Computed values

Calculations on MgZnO2 (Pmc21) with 12.5% of the Zn sites occupied by Nb (2.6×10²¹ cm⁻³) (ordered alloy, periodic neutral dopants, undoped r2SCAN lattice, site symmetry m, no SOC) with LAK on r2SCAN geometries (remark: not checked against measurements; the host is distorted throughout the cell; another form is close in energy, and other methods may prefer it) yield a mean position of the majority-spin Nb d resonance in the conduction band with respect to the valence band top of 5.00 eV, a bottom of the Nb d level in the majority-spin channel of the conduction band, relative to the valence band maximum of 4.21 eV, an E_top(majority-spin Nb d, CB) − E_VBM of 5.54 eV, a fractional occupation of the majority-spin Nb d level in the CB of 0.0 % and a localisation on the Nb atom of the majority-spin Nb d band in the conduction band of 63 %.